When the reaction Ti-O + H2 → Ti-H + H-O of one molecule with one Ti-O bond in amorphous phase of TiO2 (at one 2.22 Å bond picked as typical, with the attacked Ti bonded to 6 O, and the leaving O to 4 Ti at angles of 101°, 109° and 141° to the bond, in the product) is calculated with r²SCAN+rVV10 (remark: a learned potential made the glass; other bonds change too; reducing the cations instead may be far more favourable), the Ti(attacked)–O(leaving) distance is 3.14 Å, the distance between the attacked Ti and the attacking H of the molecule is 1.93 Å, the H–H separation between the attacking and transferring atoms of the molecule is 1.60 Å and the d(O_leaving–H_transferred) is 0.98 Å.
We ran r²SCAN+rVV10 on the reaction Ti-O + H2O → Ti-OH + H-O of one molecule with one Ti-O bond in amorphous SrTiO3 (at one 1.76 Å bond picked for a low transition state, with the attacked Ti bonded to 5 O, and the leaving O to 1 Ti and 2 Sr at angles of 96° and 141° to the bond, with the molecule beside it, before it reacts) (remark: a learned potential made the glass; other bonds change too) and found that its Ti(attacked)–O(leaving) distance is 1.78 Å, its r(Ti_attacked–O_molecule) is 2.88 Å, its distance of the transferred hydrogen atom from the molecule's oxygen atom is 1.00 Å and its d(O_leaving–H_transferred) is 1.71 Å.